DFT (r2SCAN) predicts that a (001)-oriented LuGa2 surface in Imma (top layer 2 Ga, then Lu) has an electron work function of 4.38 eV. hybrid DFT (HSE06) gives a random solid solution of Cu3Sb0.125As0.875S4 in I-42m an E_c(k) − E_VBM at zone-boundary k = (0.5, 0.5, 0.5) of 0.94 eV.